Computed values

Within DFT (r2SCAN), Gd3Zn11 in Immm, No. 71 is found to have a bare plasma frequency ωpl of 3.75 eV, a Fermi-surface rms average of vF of 4.63 ×10⁵ m/s, a bulk resistivity × electron mean free path of 18.0 ×10⁻¹⁶ Ω m², a lowest Drude plasma frequency of 3.44 eV, a largest principal plasma frequency of 4.17 eV and a ρλ along the most favorable axis of 15.0 ×10⁻¹⁶ Ω m².
ordered CaMg0.5Zn1.5Pt2 in P-4m2, No. 115 was studied in DFT (r2SCAN), where its lightness (L*) equals 84, its a* coordinate in CIELAB color space equals -2, its colour coordinate b* equals 9 and its CIELAB chroma equals 10.
Within r²SCAN+U, Ba2FeInO6 in Fm-3m, No. 225 is found to have an interband imaginary permittivity ε″ at 3 eV of 6.3 and an interband imaginary permittivity ε″ at 5 eV of 1.9.
Within DFT (r2SCAN), MnPd3Ge2 in Pnma is found to have a Mn 3d orbital occupancy per atom of 5.5, a normalized first moment of the occupied Mn 3d projected density of states about EF of -3.39 eV, a Pd 4d orbital occupancy per atom of 9.3, a normalized first moment of the occupied Pd 4d projected density of states about EF of -3.71 eV, a Ge 4s orbital occupancy per atom of 1.5 and a normalized first moment of the occupied Ge 4s projected density of states about EF of -9.45 eV.